Simulation summary

[r²SCAN+rVV10] a shorted capacitor of polar (Pca21) Hf0.5Zr0.5O2 (001) on Ti-ended TiN(111) and under Mo(110), 8 cation planes thick, ordered alloy, rock-salt TiN and bcc Mo strained to fit the film, abrupt single-domain model, polarization counted from cubic fluorite, polarized away from the top interface, planes counted from the interface that the polarization points away from (remark: not checked against measurements; the film became distorted at an interface): LDOS at E_F (cation plane 7) = 0.043 per eV per cation, LDOS at E_F (cation plane 8) = 0.30 per eV per cation
[r²SCAN+rVV10] wurtzite Zn0.67Mg0.33O(0001) sandwiched between short-circuited Ru(0001) electrodes, 8 cation planes thick, ordered alloy with zigzag chains of the rarer cation, hcp Ru strained to fit the film, abrupt single-domain model, planes counted from the interface that the polarization points away from (remark: not checked against measurements): LDOS at E_F (cation plane 7) = 0.0073 per eV per cation, LDOS at E_F (cation plane 8) = 0.058 per eV per cation
[r²SCAN+rVV10] shorted FeCAP made of (001)-oriented Pca21 ZrO2 and Cr(110) electrodes, 8 metal-cation planes, bcc Cr coherently strained to the film, abrupt and single-domain, polarization relative to the cubic fluorite phase, counting from the interface the polarization points away from (remark: not checked against measurements): LDOS at E_F (cation plane 7) = 0.012 per eV per cation, LDOS at E_F (cation plane 8) = 0.18 per eV per cation